Computed values

Compound, Symmetry, System, Method, Remark, Result, measured
orthorhombic NaAs, "P2_12_12_1, orthorhombic", -, DFT (r2SCAN), -, formation enthalpy -0.5 eV atom⁻¹, "formation enthalpy = -96.2 kJ/mol (single crystal, 298.15 K)"
Ba3Pb2MgO8, Pm, -, DD-r2SCANH with spin-orbit coupling, -, DD-r²SCANH E_g(min. direct) − E_g(fundamental) 0.16 eV, -
tetragonal iron trialuminide, "P4_2/mnm, tetragonal", -, DFT (r2SCAN), -, bulk elastic modulus 121 GPa, -
Hf3ZrBN3, Pm-3m, (100) surface, DFT (r2SCAN), -, ΔE_CO* (r2SCAN) -1.276 eV, -
(1 1 0) triclinic AgHf7O16 surface, "P1, triclinic", -, DFT (r2SCAN), -, E_surf 1.3 J m⁻², -
(2 1 1) cubic copper(I) tetracyanoborate surface, "P-43m, cubic", -, r2SCAN+rVV10, -, E_surf 0.5 J m⁻², -
tetragonal AgCuCdSnTe4, "I-4, tetragonal", -, r2SCAN+rVV10, -, formation enthalpy -0.2 eV atom⁻¹, -
Cu2CoO3, Pmmn, -, r2SCAN+U, -, shear modulus of elasticity 53 GPa; tensile modulus 138 GPa, -
tetragonal Ca2MnSi2O7, "P-42_1m, tetragonal", -, hybrid DFT (HSE06), -, calculated minimum direct energy gap 4.53 eV; D_calc 3.16 g/cm3; signed distance to the hull of all other phases (positive above) 36 meV per atom, -
(0 1 1) monoclinic CsPI3 surface, "P2_1/c, monoclinic", -, r2SCAN+rVV10, -, E_surf 0.2 J m⁻², -
(2 0 -1) monoclinic YCu2Te3 surface, "C2/m, monoclinic", -, DFT (r2SCAN), "on (20−1), O next to Y, H to Te", H2O dissociation barrier relative to the adsorbed molecule at the r2SCAN level 1.21 eV; r2SCAN H2O(g) dissociative chemisorption barrier 0.33 eV; r2SCAN energy of H2O fragments coadsorbed on neighboring sites -0.06 eV; r2SCAN saddle-point energy for H2O dissociation 0.325 eV, -
tetragonal CuGaSnSe4, "I-4, tetragonal", -, hybrid DFT (HSE06), -, volume per atom 25 Å3/atom, -
TaNbC2, P63/mmc, -, DFT (r2SCAN), -, formation enthalpy -0.7 eV atom⁻¹, -
Ba4Sb4Te11, Pnnm, -, r2SCAN+rVV10, -, volume per atom 37 Å3/atom, -
rhombohedral HgGaSbTe, "R3m, rhombohedral", -, hybrid DFT (HSE06), -, calculated minimum direct energy gap 0.23 eV; bandgap calculated with spin–orbit coupling (SOC) 0.00 eV, -
K2Bi8Se13, C2/m, (10-1) surface, DFT (r2SCAN), -, E_surf 0.3 J m⁻², -
(1 0 1) orthorhombic Ta2NbRh3 surface, "Pmma, orthorhombic", -, DFT (r2SCAN), perhaps lowered by a distortion, E_surf 2.5 J m⁻², -
orthorhombic Sc3RuC4, "Immm, orthorhombic", -, DFT (PBEsol), -, formation enthalpy -0.5 eV atom⁻¹, -
η2-CuAl, -, -, r2SCAN+rVV10, -, lowest energy change on exchanging the positions of two dissimilar atoms 0.71 eV, -
orthorhombic Nb5Ge, "Cmmm, orthorhombic", -, DFT (r2SCAN), -, shear modulus of elasticity 49 GPa; tensile modulus 135 GPa, -
(0 0 1) orthorhombic NaCu2O2 surface, "Pnma, orthorhombic", -, DFT (r2SCAN), -, ionization potential 3.3 eV, -
Ca7V3N9, P-1, -, DFT (r2SCAN), -, net magnetization 0.0 μ_B/atom, -
cubic perovskite BaNbO3, -, -, DFT (PBEsol), -, shear modulus of elasticity 98 GPa; tensile modulus 251 GPa, -
tetragonal Ni6InTe2, "I-4m2, tetragonal", -, r2SCAN+rVV10, -, D_calc 8.49 g/cm3; signed distance to the hull of all other phases (positive above) 97 meV per atom; atomization energy per atom 4.18 eV atom⁻¹; density of states at the Fermi level 0.51 per eV per atom, -